| compound | symmetry | system | lab value | method | remark | result |
|---|---|---|---|---|---|---|
| β′-AgZn | Pm3̄m | ε_biax = -2.25% in the (001) plane | - | PBE | doubtful | energy difference ΔE with respect to the unstrained lattice 3.380 meV/atom |
| NbSiC₂ | P6₃mc | at 5 gigapascals | - | r2SCAN | - | V/N 12 Å³/atom |
| ordered In₀.₂₅Ga₀.₇₅As₀.₅Sb₀.₅ | Pm | ε_biax = -3% in the (001) plane | - | PBE | - | energy difference ΔE with respect to the unstrained lattice 17.49 meV/atom; mean in-plane normal stress in the tension-positive convention -3.302 GPa |
| rock-salt MgTe | - | P3121 before optimization | - | r²SCAN+D3(BJ)-ATM | - | B0 52 GPa |
| Ni₃Sb₂PBr | C2 | uniaxial strain ε = +1.5% along [100] | - | LDA | - | density of states within about 0.4 eV of the Fermi energy 0.526 states/eV per atom |
| MgZnO2 | P3m1 | - | - | PBEsol | - | lattice constant a 3.267 angstrom; c 5.129 angstrom; crystallographic density Dx 4.261 g cm⁻³; average nearest-neighbor distance 1.973 angstrom |
| MoN | I4/mmm | - | MoN (phase not stated): formation enthalpy = -70 kJ/mol | PET-OMAD-S (machine-learned potential) | doubtful: it includes the strain energy of another functional's geometry | E_f -0.3 eV atom⁻¹ |
| ordered Hf₀.₂₅Ti₀.₇₅O₂ | C2/m | ε_biax = +1.2% in the (001) plane | - | HSE06 | - | theoretical VBM–CBM gap 3.3 eV |
| Sr₂ZrSnO₆ | Fm3̄m | - | - | PBEsol | without LO-TO splitting | highest Γ-point phonon frequency 828 1/cm |
| V₄Co₃Ni₅Sn₄ | P4̄3m | - | - | PBE | doubtful: the average over energy may be far from the value at the Fermi level itself, and can even change the other way | density of states within about 0.4 eV of the Fermi energy 1.413 states/eV per atom |
| RuNiAg₂ | P4/mmm | - | - | PET-OMat-S (machine-learned potential) | - | Voigt–Reuss–Hill shear modulus 39.86 GPa; VRH-averaged elastic modulus E 108.7 GPa; C11 211.7 GPa; C12 85.19 GPa; C13 108.1 GPa; C33 168.0 GPa |
| GeSi2N4 | Pm | at 10 GPa | - | PBE | - | total (electronic + ionic) dielectric constant 9 |